molybdenum oxytrichloride (C2), neutral O-site vacancy, supercell of 30 atoms by r²SCAN+rVV10 -> net spin magnetisation per cell 8 μB, maximum spin magnetic moment on a single atom 1.231 μB